Simulation summary

CrMnHgF$_{6}$ (#131) | DFT (PBE) | formation enthalpy: -2.11 eV/atom
BiKCs$_{2}$ (#194) | r2SCAN+rVV10 | formation enthalpy: -0.53 eV/atom